Relaxed structures from a DFT study of interstitial Zn at the As core of the perfect 60° dislocation in GaAs (F-43m)

They can include metastable forms and reference structures, such as a clean host or a free molecule. Learned potentials proposed many of the starting structures, and made any amorphous part.

The defect in the dipole's cell (As288Ga288Zn, charge +1, net moment 1 μB), relaxed in r2SCAN:
577
Lattice="18.9511 -19.7375 -0.8986 22.6495 19.7375 0.508 0 0 16.0337" pbc="T T T"
As 24.824 -0.433 -0.229
As 23.017 -3.708 0.011
Ga 18.341 -2.878 -0.005
Ga 25.323 -2.869 0.014
Ga 23.183 -6.172 0.14
As 16.101 -3.749 0.079
As 20.649 -16.859 0.207
Ga 23.031 -16.026 0.2
As 23.192 -13.559 0.234
As 25.609 -10.273 0.231
Ga 20.93 -9.453 0.221
As 20.876 -6.992 0.161
As 27.958 -6.915 0.208
Ga 16.27 -6.196 0.218
As 30.337 -3.432 0.189
Ga 16.127 -16.037 0.266
As 16.28 -13.582 0.324
Ga 25.554 -12.763 0.251
Ga 18.583 -12.741 0.263
As 18.626 -10.285 0.265
Ga 27.952 -9.432 0.275
Ga 30.3 -5.988 0.274
Ga 14.073 -9.487 0.382
As 14.016 -7.062 0.387
Ga 11.652 -3.057 0.421
As 11.137 -0.667 0.449
As 11.788 -10.292 0.506
Ga 32.876 -2.737 0.494
Ga 9.473 -6.387 0.618
As 7.16 -7.055 0.721
As 9.469 -3.995 0.737
As 40.417 -0.435 0.665
As 33.503 -0.318 0.738
Ga 35.913 0.445 0.692
As 36.465 2.867 0.836
Ga 5.167 -2.86 0.874
Ga 32.142 3.967 1.006
Ga 34.448 7.038 0.957
As 5.704 -0.436 1.067
Ga 1.182 0.445 1.051
Ga 8.111 0.385 1.122
As 8.833 2.771 1.148
As 29.905 3.11 1.142
As 32.135 6.356 1.058
Ga 27.566 7.073 1.238
Ga 29.816 10.273 1.161
Ga 11.368 3.482 1.3
As 11.321 6.021 1.259
Ga 13.661 6.937 1.334
As 13.661 9.454 1.279
As 27.524 9.493 1.254
Ga 22.977 10.282 1.35
Ga 25.331 13.587 1.337
Ga 25.45 3.743 1.412
As 18.415 6.158 1.412
As 25.317 6.187 1.352
Ga 20.721 6.987 1.405
As 20.673 9.447 1.376
Ga 16.007 10.278 1.351
As 23.028 12.739 1.378
As 16.064 12.764 1.355
Ga 18.425 13.559 1.397
As 25.5 16.041 1.415
As 16.275 2.845 1.483
As 23.215 2.861 1.506
Ga 18.577 3.695 1.502
As 18.618 16.023 1.458
Ga 20.991 16.865 1.465
As 14.455 -0.54 1.578
As 21.363 -0.44 1.747
Ga 16.693 0.398 1.668
Ga 23.621 0.422 1.731
As 28.275 -0.357 1.773
As 19.52 -3.715 2.022
Ga 21.797 -2.88 1.984
As 26.604 -3.655 2.063
Ga 14.94 -2.943 2.072
Ga 28.949 -2.769 2.121
Ga 30.27 0.905 2.067
Ga 19.54 -16.02 2.22
Ga 22.042 -12.734 2.24
As 22.095 -10.268 2.228
Ga 24.424 -9.452 2.225
As 17.422 -7.012 2.224
As 24.39 -6.976 2.161
Ga 19.701 -6.172 2.157
Ga 26.716 -6.134 2.188
As 17.204 -16.883 2.257
As 19.712 -13.562 2.261
Ga 15.185 -12.732 2.342
As 29.119 -10.311 2.298
Ga 17.486 -9.46 2.273
As 31.476 -6.883 2.309
As 15.203 -10.297 2.371
Ga 12.874 -6.279 2.411
As 12.758 -3.863 2.406
Ga 10.641 -9.531 2.533
Ga 33.854 -6.119 2.455
As 34.013 -3.636 2.505
As 10.617 -7.13 2.593
Ga 36.448 -2.861 2.568
As 36.966 -0.431 2.686
Ga 39.346 0.423 2.677
Ga 6.071 -6.215 2.75
Ga 8.45 -3.1 2.787
Ga 32.571 0.73 2.786
As 6.152 -3.782 2.851
Ga 35.467 3.787 2.86
As 35.544 6.209 2.94
As 2.267 -0.414 3.042
As 33.175 3.084 2.979
As 9.043 -0.734 3.101
Ga 4.643 0.439 3.075
As 5.205 2.865 3.106
Ga 7.647 3.633 3.149
Ga 31 7.111 3.085
As 30.967 9.513 3.142
Ga 28.764 3.903 3.164
As 7.761 6.12 3.164
As 28.721 6.31 3.225
Ga 10.138 6.901 3.243
As 12.678 2.716 3.327
As 24.115 9.456 3.346
Ga 12.489 10.325 3.262
Ga 26.396 10.303 3.275
As 26.424 12.739 3.324
As 26.601 2.914 3.422
Ga 15 3.648 3.438
As 14.885 6.13 3.361
As 21.888 6.161 3.414
Ga 17.215 6.973 3.401
Ga 24.167 7.007 3.361
As 17.183 9.448 3.363
Ga 19.513 10.267 3.38
As 19.572 12.731 3.397
Ga 21.901 13.565 3.392
Ga 24.429 16.89 3.435
Ga 13.147 0.249 3.455
As 19.777 2.861 3.529
Ga 22.05 3.706 3.496
As 22.095 16.023 3.457
As 17.902 -0.443 3.719
Ga 20.165 0.414 3.712
Ga 27.045 0.498 3.724
As 24.824 -0.432 3.778
As 23.016 -3.708 4.019
Ga 18.341 -2.879 4.005
Ga 25.322 -2.868 4.022
Ga 23.182 -6.171 4.149
As 16.105 -3.755 4.095
As 20.646 -16.859 4.216
Ga 23.024 -16.024 4.215
As 23.191 -13.558 4.244
As 25.607 -10.272 4.241
Ga 20.93 -9.453 4.23
As 20.875 -6.992 4.17
As 27.958 -6.918 4.216
Ga 16.272 -6.198 4.23
As 30.336 -3.434 4.197
Ga 16.127 -16.036 4.274
As 16.28 -13.582 4.332
Ga 25.552 -12.762 4.264
Ga 18.582 -12.74 4.273
As 18.625 -10.283 4.273
Ga 27.953 -9.436 4.283
Ga 30.299 -5.989 4.282
Ga 14.073 -9.488 4.391
As 14.017 -7.065 4.396
Ga 11.643 -3.02 4.425
As 11.137 -0.645 4.401
As 11.789 -10.294 4.514
Ga 32.875 -2.738 4.503
Ga 9.473 -6.38 4.623
As 7.161 -7.055 4.729
As 9.472 -3.996 4.739
As 40.424 -0.436 4.669
As 33.5 -0.318 4.747
Ga 35.91 0.445 4.701
As 36.465 2.867 4.844
Ga 5.163 -2.859 4.881
Ga 32.142 3.967 5.015
Ga 34.448 7.037 4.965
As 5.701 -0.441 5.08
Ga 8.119 0.339 5.074
Ga 1.193 0.443 5.052
As 8.822 2.746 5.149
As 32.135 6.356 5.066
As 29.905 3.109 5.15
Ga 27.566 7.073 5.246
Ga 29.816 10.274 5.169
Ga 11.355 3.462 5.285
As 11.317 6.009 5.265
Ga 13.655 6.93 5.34
As 13.659 9.449 5.286
As 27.524 9.493 5.263
Ga 25.33 13.587 5.345
Ga 25.451 3.743 5.421
As 18.411 6.156 5.419
As 25.318 6.187 5.361
Ga 20.718 6.985 5.412
As 20.672 9.445 5.384
Ga 16.004 10.275 5.358
Ga 22.976 10.281 5.358
As 23.027 12.738 5.386
As 16.064 12.762 5.363
Ga 18.424 13.558 5.404
As 25.498 16.04 5.424
As 16.26 2.841 5.48
As 23.217 2.861 5.515
Ga 18.565 3.692 5.505
As 18.619 16.022 5.464
Ga 20.992 16.865 5.471
As 14.451 -0.539 5.56
Ga 16.681 0.394 5.675
Ga 23.625 0.422 5.74
As 21.368 -0.44 5.756
As 28.274 -0.357 5.781
As 19.521 -3.716 6.031
Ga 21.798 -2.88 5.994
As 26.604 -3.655 6.071
Ga 14.934 -2.929 6.078
Ga 28.949 -2.769 6.129
Ga 30.269 0.904 6.077
Ga 19.539 -16.021 6.23
As 22.094 -10.268 6.237
Ga 24.424 -9.452 6.235
As 17.423 -7.013 6.235
As 24.389 -6.976 6.17
Ga 19.702 -6.171 6.166
Ga 26.715 -6.135 6.195
As 17.203 -16.883 6.265
As 19.712 -13.563 6.27
Ga 22.041 -12.735 6.25
As 29.119 -10.316 6.305
Ga 17.486 -9.461 6.283
As 31.476 -6.885 6.317
Ga 15.185 -12.734 6.352
As 15.204 -10.299 6.38
Ga 12.871 -6.273 6.414
As 12.754 -3.858 6.401
Ga 10.641 -9.531 6.54
Ga 33.853 -6.121 6.462
As 34.013 -3.636 6.513
As 10.616 -7.132 6.597
Ga 36.449 -2.862 6.575
As 36.967 -0.432 6.692
Ga 39.348 0.422 6.681
Ga 6.07 -6.214 6.756
Ga 8.453 -3.106 6.78
Ga 32.571 0.73 6.796
As 6.153 -3.783 6.857
Ga 35.467 3.786 6.868
As 35.544 6.209 6.948
As 33.175 3.084 6.988
As 9.049 -0.741 7.079
As 2.261 -0.416 7.05
Ga 4.635 0.436 7.08
As 5.203 2.861 7.114
Ga 7.648 3.621 7.147
Ga 30.999 7.111 7.093
As 30.967 9.512 7.15
Ga 28.765 3.903 7.172
As 7.761 6.112 7.172
As 28.721 6.31 7.233
Ga 10.137 6.894 7.247
As 12.673 2.713 7.325
Ga 12.488 10.323 7.269
Ga 26.395 10.303 7.283
As 26.423 12.738 7.332
Ga 13.138 0.247 7.43
As 26.602 2.913 7.431
Ga 14.996 3.645 7.44
As 14.883 6.128 7.367
As 21.887 6.161 7.421
Ga 17.213 6.971 7.409
Ga 24.166 7.007 7.368
As 17.182 9.447 7.371
As 24.114 9.455 7.354
Ga 19.511 10.265 7.388
As 19.57 12.73 7.405
Ga 21.899 13.564 7.399
Ga 24.424 16.889 7.442
As 19.772 2.86 7.533
Ga 22.047 3.706 7.502
As 22.091 16.022 7.464
As 17.91 -0.443 7.72
Ga 20.17 0.415 7.72
Ga 27.045 0.498 7.733
As 24.824 -0.433 7.788
As 23.017 -3.708 8.028
Ga 18.34 -2.878 8.013
Ga 25.323 -2.869 8.031
As 16.101 -3.75 8.101
As 20.647 -16.861 8.225
Ga 23.029 -16.029 8.226
As 25.609 -10.275 8.249
Ga 20.929 -9.452 8.239
As 20.875 -6.991 8.179
As 27.958 -6.917 8.223
Ga 16.27 -6.194 8.238
Ga 23.182 -6.171 8.158
As 30.336 -3.433 8.205
Ga 16.127 -16.037 8.283
As 16.279 -13.583 8.342
As 23.193 -13.561 8.254
Ga 25.555 -12.767 8.271
Ga 18.582 -12.741 8.282
As 18.625 -10.284 8.283
Ga 27.953 -9.435 8.288
Ga 30.3 -5.989 8.289
Ga 14.073 -9.49 8.398
As 14.017 -7.066 8.397
Ga 11.641 -3.022 8.417
As 11.132 -0.648 8.386
As 11.788 -10.294 8.522
Ga 32.876 -2.737 8.51
Ga 9.471 -6.387 8.626
As 7.158 -7.058 8.735
As 9.473 -4.004 8.735
As 40.417 -0.437 8.676
Ga 35.914 0.445 8.708
As 33.503 -0.318 8.755
Ga 5.154 -2.863 8.883
As 36.465 2.867 8.853
Ga 8.118 0.31 9.05
Ga 32.142 3.967 9.023
Ga 34.448 7.037 8.974
As 5.69 -0.447 9.084
Ga 1.184 0.443 9.057
As 8.822 2.725 9.147
As 32.135 6.355 9.074
As 29.905 3.11 9.159
Ga 29.814 10.272 9.175
Ga 11.343 3.455 9.277
As 11.318 6.005 9.273
Ga 13.655 6.929 9.345
Ga 27.565 7.072 9.254
As 13.659 9.448 9.294
As 27.522 9.491 9.27
Ga 25.45 3.742 9.428
As 18.412 6.156 9.426
As 25.317 6.186 9.368
Ga 20.718 6.985 9.42
As 20.671 9.445 9.392
Ga 16.005 10.274 9.366
Ga 22.975 10.28 9.365
As 23.024 12.736 9.394
As 16.063 12.761 9.371
Ga 18.423 13.558 9.412
Ga 25.326 13.584 9.352
As 25.492 16.036 9.43
As 14.466 -0.537 9.548
As 16.261 2.841 9.486
As 23.215 2.86 9.521
Ga 18.566 3.693 9.511
As 18.617 16.021 9.473
Ga 20.99 16.863 9.479
Ga 16.697 0.393 9.674
Ga 23.622 0.422 9.75
As 21.365 -0.439 9.768
As 28.275 -0.358 9.79
As 19.522 -3.715 10.039
Ga 21.799 -2.88 10.002
As 26.605 -3.656 10.08
Ga 14.94 -2.925 10.091
Ga 28.949 -2.77 10.138
Ga 30.27 0.904 10.084
Ga 19.54 -16.023 10.238
As 22.095 -10.269 10.245
Ga 24.424 -9.453 10.242
As 17.422 -7.011 10.243
As 24.39 -6.977 10.178
Ga 19.701 -6.171 10.175
Ga 26.716 -6.135 10.203
As 17.204 -16.884 10.274
As 19.713 -13.564 10.278
Ga 22.042 -12.735 10.257
As 29.119 -10.311 10.312
Ga 17.486 -9.46 10.292
As 31.476 -6.883 10.324
Ga 15.185 -12.732 10.36
As 15.202 -10.297 10.389
Ga 12.874 -6.288 10.417
As 12.759 -3.87 10.393
Ga 10.641 -9.534 10.549
Ga 33.855 -6.119 10.47
As 34.014 -3.635 10.521
As 10.614 -7.134 10.603
Ga 36.45 -2.861 10.584
As 36.969 -0.431 10.701
Ga 39.35 0.421 10.692
Ga 6.063 -6.223 10.761
Ga 8.429 -3.123 10.756
Ga 32.572 0.729 10.803
As 6.132 -3.793 10.864
Ga 35.467 3.787 10.877
As 33.175 3.084 10.996
As 35.543 6.209 10.957
As 8.885 -0.745 11.115
As 2.249 -0.418 11.053
Ga 4.622 0.426 11.089
As 5.21 2.85 11.125
Ga 7.663 3.608 11.146
Ga 30.999 7.11 11.102
Ga 28.764 3.902 11.181
As 7.766 6.106 11.181
As 28.72 6.309 11.241
Ga 10.138 6.902 11.249
As 30.965 9.511 11.158
As 12.679 2.753 11.346
Ga 12.489 10.326 11.276
Ga 26.392 10.299 11.29
As 26.417 12.733 11.339
Ga 13.27 0.341 11.44
As 26.601 2.913 11.439
As 14.889 6.138 11.376
As 21.887 6.16 11.429
Ga 17.22 6.975 11.417
Ga 24.165 7.005 11.376
As 17.184 9.45 11.38
As 24.112 9.453 11.362
Ga 19.513 10.266 11.396
As 19.57 12.731 11.413
Ga 21.898 13.563 11.408
Ga 24.42 16.887 11.45
As 19.773 2.861 11.54
Ga 15.02 3.661 11.453
Ga 22.048 3.705 11.51
As 22.089 16.021 11.473
As 17.899 -0.441 11.734
Ga 20.164 0.415 11.732
Ga 27.045 0.498 11.741
As 24.824 -0.433 11.797
As 23.017 -3.708 12.036
Ga 18.345 -2.875 12.022
Ga 25.323 -2.869 12.04
As 11.168 -0.784 11.97
As 16.106 -3.749 12.107
As 20.65 -16.861 12.233
Ga 23.031 -16.028 12.23
Ga 20.93 -9.453 12.247
As 20.876 -6.992 12.187
As 27.958 -6.918 12.232
Ga 16.27 -6.196 12.248
Ga 23.183 -6.172 12.166
As 30.337 -3.433 12.214
Ga 16.127 -16.037 12.291
As 16.28 -13.583 12.35
As 23.193 -13.56 12.26
Ga 25.555 -12.767 12.276
Ga 18.583 -12.741 12.289
As 18.626 -10.285 12.29
As 25.609 -10.276 12.255
Ga 27.953 -9.435 12.297
Ga 30.3 -5.989 12.298
Ga 14.072 -9.487 12.408
As 14.014 -7.061 12.41
Ga 11.634 -3.148 12.439
As 11.788 -10.292 12.532
Ga 32.876 -2.737 12.519
Ga 9.465 -6.404 12.635
As 7.151 -7.063 12.743
As 9.435 -4.014 12.73
As 40.422 -0.436 12.687
Ga 35.913 0.445 12.717
As 33.503 -0.318 12.763
Ga 5.137 -2.866 12.892
As 36.465 2.867 12.861
Ga 32.142 3.968 13.032
Ga 34.448 7.038 12.983
As 5.639 -0.466 13.1
Ga 1.191 0.442 13.071
Zn 7.936 0.365 13.056
As 32.134 6.356 13.083
As 8.866 2.733 13.174
As 29.905 3.11 13.168
Ga 29.812 10.267 13.184
Ga 11.384 3.521 13.322
As 11.333 6.053 13.283
Ga 27.564 7.07 13.263
As 13.665 9.463 13.303
As 27.52 9.489 13.279
Ga 25.45 3.741 13.437
As 18.413 6.158 13.435
As 25.316 6.185 13.377
Ga 13.672 6.952 13.357
Ga 20.72 6.985 13.429
As 20.671 9.445 13.401
Ga 16.011 10.283 13.375
Ga 22.975 10.279 13.374
As 23.022 12.734 13.403
As 16.066 12.767 13.38
Ga 18.426 13.561 13.421
Ga 25.323 13.58 13.361
As 25.482 16.03 13.441
As 16.268 2.849 13.501
As 23.215 2.86 13.53
Ga 18.574 3.694 13.521
As 18.619 16.024 13.482
Ga 20.992 16.865 13.489
As 14.421 -0.519 13.589
Ga 16.677 0.4 13.686
As 21.365 -0.44 13.775
As 28.275 -0.357 13.798
Ga 23.623 0.422 13.757
As 19.522 -3.715 14.048
Ga 21.799 -2.881 14.01
Ga 10.702 0.577 13.973
As 26.605 -3.655 14.088
Ga 14.942 -2.922 14.086
Ga 28.95 -2.769 14.146
Ga 30.27 0.905 14.093
Ga 19.54 -16.023 14.245
Ga 24.425 -9.453 14.249
As 24.39 -6.977 14.186
Ga 19.703 -6.171 14.182
Ga 26.716 -6.135 14.212
As 17.204 -16.883 14.282
As 19.713 -13.564 14.286
Ga 22.042 -12.734 14.264
As 22.095 -10.269 14.253
As 29.12 -10.306 14.324
Ga 17.487 -9.462 14.299
As 17.424 -7.013 14.25
As 31.477 -6.881 14.334
Ga 15.185 -12.733 14.368
As 15.203 -10.297 14.397
Ga 12.871 -6.283 14.434
As 12.765 -3.858 14.432
Ga 33.855 -6.118 14.48
As 34.014 -3.635 14.53
Ga 10.641 -9.53 14.559
As 10.612 -7.128 14.617
Ga 36.45 -2.861 14.593
As 36.969 -0.431 14.71
Ga 39.35 0.422 14.7
Ga 6.066 -6.224 14.774
Ga 8.446 -3.168 14.79
Ga 32.572 0.73 14.812
As 6.135 -3.79 14.87
Ga 35.467 3.786 14.885
As 33.175 3.084 15.005
As 35.544 6.209 14.966
As 2.248 -0.414 15.078
Ga 4.619 0.436 15.1
As 5.216 2.858 15.127
Ga 31 7.111 15.111
As 8.972 -0.771 15.182
Ga 7.669 3.623 15.159
Ga 28.764 3.903 15.189
As 7.765 6.115 15.187
As 28.721 6.31 15.25
As 30.966 9.513 15.167
Ga 10.138 6.909 15.268
Ga 12.49 10.328 15.288
Ga 26.393 10.299 15.3
As 26.419 12.735 15.349
As 12.71 2.763 15.374
As 26.601 2.914 15.448
As 14.896 6.149 15.386
As 21.887 6.16 15.438
Ga 17.225 6.982 15.427
Ga 24.166 7.006 15.386
As 17.187 9.455 15.389
As 24.113 9.454 15.371
Ga 19.516 10.27 15.406
As 19.572 12.733 15.423
Ga 21.9 13.565 15.418
Ga 13.201 0.294 15.529
Ga 15.043 3.673 15.477
Ga 22.048 3.705 15.52
As 22.09 16.023 15.484
Ga 24.422 16.889 15.463
As 19.774 2.861 15.551
As 17.895 -0.443 15.738
Ga 20.161 0.414 15.735
Ga 27.045 0.498 15.75
